Computed values

| Crystal | Symmetry | Case | Method | Remark | Result |
|---|---|---|---|---|---|
| threefold-coordinated As with a dangling bond (bonded to three Ga) near the HfO2/GaAs(110) interface | - | GaAs side of interface 2, the lower (110) face of GaAs against HfO2, 1.1 Å in | TASK | one site in one model; shallow levels aren't counted | energetically favoured charge state with EF at the top of the GaAs valence band 0.00 e; q (EF at GaAs CBM) -1 e |
| bilayer of H-MoSTe (Te-Mo-S from the bottom) on WSe2 in AbA BcB stacking | - | stacking order: bottom → top, anions: uppercase, in-plane lattices: strained to match | rev-vdW-DF2 with spin-orbit coupling | not checked against measurements | valence band edge Ev relative to the upper vacuum level (at fractional position 0.06 along the line from Γ to K) -6.152 eV; fraction of the VBM probability density in layer 1 from the bottom 2 %; fraction of the VBM probability density in layer 2 from the bottom 98 %; vacuum-aligned CBM at fractional position 0.56 along Γ→K (top-side vacuum reference) -5.327 eV; proportion of the conduction-band-edge state localised in layer 1 from the bottom 71 %; proportion of the conduction-band-edge state localised in layer 2 from the bottom 29 % |
| BaCu8P4 | I4/m | r2SCAN structure | LAK + Boltzmann transport with a constant mean free path | the same calculation in r2SCAN missed its lab check; so anisotropic that a polycrystal's value can lie far from the mean | ordinary RH at 295 K (H ∥ a, low-field limit, negative if electron-like) 4.12 ×10⁻¹⁰ m³/C; low-field ordinary Hall coefficient RH at 295 K for B ∥ c 3.27 ×10⁻¹⁰ m³/C; 295 K ordinary Hall coeff. (low field, avg. over directions, − for electrons, + for holes) 3.84 ×10⁻¹⁰ m³/C |
| Ga(CH3)3 + AlH(CH3)2 → GaH(CH3)2 + Al(CH3)3 (gas-phase ligand exchange) | - | - | collision-limit rate theory on r2SCAN-D4//ωB97X-D3(BJ) | not checked against measurements; no saddle was found, and the real rate may be far lower | log10 of an upper bound on the high-pressure-limit rate coefficient in cm³ molecule⁻¹ s⁻¹ at 100 °C -9.5; log10 of an upper bound on the high-pressure-limit rate coefficient in cm³ molecule⁻¹ s⁻¹ at 200 °C -9.4; log10 of an upper bound on the high-pressure-limit rate coefficient in cm³ molecule⁻¹ s⁻¹ at 300 °C -9.4; log10 of an upper bound on the high-pressure-limit rate coefficient in cm³ molecule⁻¹ s⁻¹ at 400 °C -9.4 |
| CH3CH(CH3)OH_ads on rhodium (111) | - | - | detailed balance with unit sticking on r2SCAN+rVV10//rev-vdW-DF2 | the same calculation in rev-vdW-DF2 missed its lab check on binding energies; the slab's lower magnetic state isn't used | log10(kd/s⁻¹) for desorption at 200 °C 6.1; log10(kd/s⁻¹) for desorption at 300 °C 7.9; log10(kd/s⁻¹) for desorption at 400 °C 9.1 |
| second intermediate in the aqueous oxidation of the Ge-Si bond of Ge(OSiH3)3-SiH3 (a cluster model of SiGe under its native oxide) by HO2⁻ | - | 3 further explicit waters, etchant at 1 mol/L, multistep oxidation; at this point: with the bond whole | B3LYP-D4/C-PCM | - | Ge–Si distance to the leaving group 2.471 Å |
| a-In-Zn-O (cation ratio In:Zn = 1:1) | - | O atom (bonded to 3 In and 1 Zn at 2.11 to 2.30 Å), quenched sample no. 2, free of defects | LAK on r2SCAN geometries | such values missed their lab check; a learned potential made the glass | ¹⁷O quadrupole coupling constant (C_Q) 2.43 MHz |
| V_O defect in the interface region of a-HfO2 on a-InGaZnO4 | - | 2.7 Å from interface 1 in a-InGaZnO4, coordinated by 1 Ga, 1 In and 1 Zn | HISS | one site in one model; the glass itself may hold the carrier; a lower structure may be missing; the same calculation in HSE06 missed its lab check | E(+2/0) − EV, with EV of amorphous InGaZnO4 3.39 eV |
| atomic F adsorbed on N-terminated ε-TaN(10-11) | - | - | optB88-vdW//rev-vdW-DF2 | the same calculation in rev-vdW-DF2 missed its lab check on binding energies | harmonic ΔG_ads at 200 °C, 10 Pa -5.27 eV; harmonic ΔG_ads at 300 °C, 10 Pa -5.06 eV; harmonic ΔG_ads at 400 °C, 10 Pa -4.86 eV |
| 4H-SiC | P63mc | Be on C's site, 4H polytype, quasi-cubic (k) C site, charge -2, no free-carrier scattering, 1e20 defects/cm³ | r2SCAN + T-matrix and Boltzmann transport | this method missed its lab check on dopants that give free carriers; the defect's scattering is probably a little low; the change in the bonds probably reaches beyond the atoms calculated | phonon thermal conductivity normal to the c-axis at 300 K 289 W/m-K; c-axis lattice thermal conductivity κL at 300 K 249 W/m-K |
| Al3Sc | Pm-3m | free-standing 1.89 nm thick (111) film, 8 atomic layers, with 3.5 N atoms/nm² adsorbed in an ordered layer on the top face | r2SCAN | - | density of states at the Fermi energy per conductor atom 0.318 states/(eV atom) |
| β-Si3N4(0001) with 6.0 OH and 6.0 NH per nm² | - | ordered monolayer of the silanetriol C2H8O3Si (O-H* + R-Si(OH)3 → O-Si(OH)2R* + H2O, R = ethyl), 4 molecules per nm², 2 per cell | rev-vdW-DF2 | the silanes aren't cross-linked | mean number of adsorbate–substrate bonds 1 per molecule; average distance from the adsorbate's Si to the surface O atoms it is bonded to 1.65 Å |